Simulation summary

1. neutral Mg atom interacting with a neutral Mo atom in vacuum, lowest electronic state found: scalar-relativistic r2SCAN energy of the next electron configuration found above the lowest (1.2 Å apart) 0.52 eV, energy of the next electron configuration found above the lowest (1.3 Å apart) 0.90 eV, energy of the next electron configuration found above the lowest (1.4 Å apart) 0.93 eV, energy of the next electron configuration found above the lowest (1.5 Å apart) 0.36 eV, energy of the next electron configuration found above the lowest (1.6 Å apart) 0.22 eV, energy of the next electron configuration found above the lowest (1.8 Å apart) 0.58 eV